We ran r²SCAN+rVV10 on Ag1 I3 Tl2 (space group R-3) and found that its bulk elastic modulus is 22 GPa.
When Al1 Ir1 Ti1 (space group P-62m) is calculated with r2SCAN, the unsigned quadrupole coupling constant (QCC) of Al is 8.14 MHz and the highest zero-field quadrupole resonance frequency of the Al nuclei is 2.38 MHz.
When Cs1 Ge1 Se3 Y1 (space group P21/m) is calculated with r²SCAN+rVV10 shifted to the HSE06 gap, the calculated energy difference ΔE (absorption onset minus band gap) is 0.16 eV, the E_onset (direct absorption, α = 10/μm) is 2.33 eV, the optical absorption coefficient for vertical transitions at a wavelength of 589 nm is 2.4 per μm and the ideal solar cell efficiency for a 0.5 μm thick absorber with direct absorption only is 25.0 %.
We ran r²SCAN+rVV10 on Cl8 Cs1 H2 Ru1 (space group C2/m) and found that its site-averaged Ru spin moment (incl. induced contributions) is 3 Bohr magnetons.
We ran r2SCAN on YMoC2 (space group Pnma) and found that its ρλ along the worst axis is 28.0 ×10⁻¹⁶ Ω m².
When Ca3Au2Sn3 (space group Cmcm) is calculated with r2SCAN, the C_abs/V of a small sphere in water (400–700 nm) is 15 μm²/μm³ and the C_abs/V of a small sphere in water (700–1350 nm) is 6.3 μm²/μm³.
When Cl4 In2 Li1 Na1 (space group P1) is calculated with r²SCAN+SOC, the spin splitting of the valence band is 0.00 meV, the spin splitting ΔCB is 2 meV and the linear spin-splitting coefficient of the conduction band is 0.08 eV Å.
When Cu1 O4 Pt1 (space group I41md) is calculated with HSE06, the calculated bandgap Eg for a single spin orientation is 1.67 eV.
When Ti13Nb3 (space group Amm2) is calculated with r2SCAN, the Ti-3d N(EF) per eV per Ti atom is 1.04 and the Nb-4d N(EF) per eV per Nb atom is 0.86.
When La1 Sr3 Zn4 (space group P4/mmm) is calculated with r2SCAN, the ρλ along the worst axis is 34.7 ×10⁻¹⁶ Ω m² and the transport spin polarization Pt is -7 %.
We ran r2SCAN on B3 H12 Na1 Zn1 (space group P21/c) and found that its single-crystal elastic constant C46 is 1.8 GPa.
We ran r2SCAN on Mg4Ir2AlSi (space group P-6m2) and found that its average imaginary part of the interband relative permittivity (800–2500 nm) is 11.
When C11H20N2O4 (space group P-1) is calculated with r²SCAN+rVV10, the single-crystal elastic constant C44 is 9.5 GPa, the single-crystal elastic constant C55 is 8.5 GPa, the single-crystal elastic constant C66 is 9.6 GPa, the single-crystal elastic constant C14 is 0.5 GPa, the single-crystal elastic constant C15 is -1.7 GPa and the single-crystal elastic constant C16 is -0.8 GPa.
We ran r2SCAN on Ga1 Ni3 V2 (space group Cmmm) and found that its reflectance at a wavelength of 450 nm is 56 %, its reflectance at a wavelength of 550 nm is 56 %, its reflectance at a wavelength of 633 nm is 54 % and its reflectance at a wavelength of 650 nm is 54 %.
We ran r2SCAN on Ag2 O4 Ru1 (space group C2/m) and found that its lightness in the CIE L*a*b* color space is 69, its a* coordinate in CIELAB color space is -4, its b* is 13 and its C* is 14.
We ran r2SCAN on Cu1 F8 Hg1 Na2 (space group P-1) and found that its E_f is -1.99 eV atom⁻¹.
We ran r²SCAN shifted to the HSE06 gap on Rb2MgNp3O12 (space group R-3m) and found that its E_onset (direct absorption, α = 1/μm) is 2.89 eV, its calculated energy difference ΔE (absorption onset minus band gap) is 0.01 eV, its E_onset (direct absorption, α = 10/μm) is 4.23 eV, its optical absorption coefficient for vertical transitions at a wavelength of 589 nm is 0.00 per μm and its ideal solar cell efficiency for a 0.5 μm thick absorber with direct absorption only is 1.8 %.
We ran r²SCAN+rVV10 on Cl5 Hg1 Li1 Tl2 (space group Cmc21) and found that its ⟨V_Bader⟩(Li) is 3.7 Å^3, its ⟨V_Bader⟩(Tl) is 29.7 Å^3, its ⟨V_Bader⟩(Hg) is 20.0 Å^3 and its ⟨V_Bader⟩(Cl) is 30.5 Å^3.
When Mo5 Ta1 (space group Cmmm) is calculated with r2SCAN, the Ta-site Vzz is -3.27 ×10²¹ V/m², the EFG asymmetry parameter η at the Ta site is 0.05, the unsigned quadrupole coupling constant (QCC) of Ta is 251 MHz and the highest zero-field quadrupole resonance frequency of the Ta nuclei is 53.7 MHz.
We ran r²SCAN+rVV10 on Ca2 La1 N2 (space group R-3m) (remark: metallic, and in good metals electrons carry most of the heat) and found that its bulk/shear modulus ratio is 2.89, its vl is 4.44 km/s, its transverse wave speed cT is 2.16 km/s, its vm is 2.43 km/s, its Debye temperature TD is 258 K and its minimum phonon thermal conductivity is 0.62 W/m-K.
We ran r²SCAN+rVV10 on Ag1 Gd1 Ra1 Te3 (space group Cmcm) and found that its conduction-band effective mass is 0.61 m0.
We ran r2SCAN on B1 Nb4 Te5 (space group C2/m) and found that its average imaginary part of the interband relative permittivity (800–2500 nm) is 21.
When Ga1 Mn1 S5 Sr2 (space group P1) is calculated with r2SCAN, the atomic volume is 22.5 Å^3/atom.
When La2NiTiO6 (space group P21/c) is calculated with r²SCAN+U, the La-site Vzz is -11.0 ×10²¹ V/m², the EFG asymmetry parameter η at the La site is 0.40, the unsigned quadrupole coupling constant (QCC) of La is 55.0 MHz, the highest zero-field quadrupole resonance frequency of the La nuclei is 11.6 MHz, the Ni-site Vzz is 0.141 ×10²¹ V/m² and the EFG asymmetry parameter η at the Ni site is 0.39.
We ran r2SCAN on B2 Ca1 Co1 Ru1 (space group I-4m2) and found that its G-modulus is 53.7 GPa, its tensile modulus is 134 GPa, its Poisson's ratio σ is 0.25, its crystal density is 5.25 g/cm^3, its hydrostatic bulk modulus is 88.0 GPa and its universal elastic anisotropy index is 2.0.
We ran r2SCAN on Zr3Fe8Al (space group R3m) and found that its plasma energy ħω_p is 2.64 eV, its √⟨v_F²⟩ is 2.85 ×10⁵ m/s, its interconnect figure of merit ρλ is 22.2 ×10⁻¹⁶ Ω m², its smallest intraband plasma frequency is 2.44 eV, its maximum plasma frequency is 2.73 eV and its electrical resistivity times electron mean free path (ρ·λ) for transport along the best axis is 20.7 ×10⁻¹⁶ Ω m².
We ran r2SCAN on Ni4 Ru1 W1 (space group Cmmm) and found that its W-site Vzz is 2.24 ×10²¹ V/m², its EFG asymmetry parameter η at the W site is 0.66, its Ru-site Vzz is -2.22 ×10²¹ V/m², its EFG asymmetry parameter η at the Ru site is 0.05, its unsigned quadrupole coupling constant (QCC) of Ru is 24.7 MHz and its highest zero-field quadrupole resonance frequency of the Ru nuclei is 7.42 MHz.
We ran r2SCAN on Pt2 Se3 Sn1 (space group P-3m1) and found that its atomic volume is 21.6 Å^3/atom.
We ran r²SCAN+rVV10 on B3 F12 Mg1 (space group P63/m) and found that its atomic volume is 11.4 Å^3/atom.
When Ag3 Au1 S2 (space group R32) is calculated with r2SCAN, the energy spacing of the two uppermost valence bands is 0.43 eV.
We ran r2SCAN on Mn4 Rh1 V5 (space group P4/mmm) and found that its V-3d N(EF) per eV per V atom is 0.62, its Mn-3d N(EF) per eV per Mn atom is 0.36 and its Rh-4d N(EF) per eV per Rh atom is 0.43.
When PbTiO3 (PTO) (space group Cc) is calculated with r²SCAN+SOC, the r2SCAN gap with SOC is 2.86 eV.